First-principles data

| Compound | Space group | Theory | Result |
|---|---|---|---|
| thiospinel Cr2MgS4 | - | HSE06 hybrid DFT | theoretical Eg^dir 2.86 eV |
| trigonal SnInAg2Nd2 | P3m1 | r2SCAN+rVV10 | formation energy -0.59 eV atom⁻¹ |